Compound & Case & Theory & Remark & Result \\
\hline
amorphous ternary oxide containing indium and zinc in a mole ratio of 1 to 1 & Zn atom (with a share of the trapped electrons; neighbours O at 1.98, 2.01 and 2.03 Å; nearest metal In at 2.61 Å; 2.52 Å from the defect) at interstitial H (charge -1; as a hydroxyl; nearest metals Zn at 2.3 Å, In at 2.5 Å, Zn at 2.5 Å, Zn at 2.7 Å and In at 3.0 Å) & r²SCAN ΔSCF & not checked against measurements; a learned potential made the glass; it may ionize in a larger cell; metals trap two of the electrons, and in HSE06 such forms are almost never as stable as charge +1; includes a lasting rearrangement of the glass; without the cell's charged background, about 0.2 eV higher per unit of positive charge & Zn 2p chemical shift in binding energy, referenced to the average of all Zn sites in the defect-free film -0.20 eV \\
a-In–Ga–Zn–O with cation ratio In:Ga:Zn = 1:3:6 & Zn atom (neighbours O at 2.01, 2.01 and 2.02 Å; H at 1.75 Å; nearest metal Ga at 2.86 Å; 1.75 Å from the defect) at an O vacancy holding two H (charge 0; as two H on metals; the missing O was bonded to 1 Ga and 3 Zn; nearest metals Ga at 1.6 Å, Zn at 2.1 Å, Zn at 2.2 Å, Zn at 2.7 Å and Zn at 3.4 Å) & LAK ΔSCF on r²SCAN geometries & not checked against measurements; a learned potential made the glass & Zn 2p chemical shift in binding energy, referenced to the average of all Zn sites in the defect-free film 0.62 eV \\
amorphous InGaZnO4 & nearest metal to an H on metal at interstitial H (charge -1) & LAK ΔSCF on r²SCAN geometries & not checked against measurements; a learned potential made the glass; without the cell's charged background, about 0.2 eV higher per unit of positive charge; some sites include a lasting rearrangement of the glass; most sites probably have a lower form & lowest shift in Zn 2p core-electron binding energy (ΔCEBE) among 31 zinc sites, measured from the zinc mean in the defect-free film -0.54 eV; XPS binding-energy shift of Zn 2p from the zinc average in the defect-free film (highest value among 31 sites where the probed atom is Zn) 0.50 eV; chemical shift of the Zn 2p binding energy with respect to its average in the defect-free film, averaged over the 19 Zn atoms bound to 3 O and 1 H 0.00 eV \\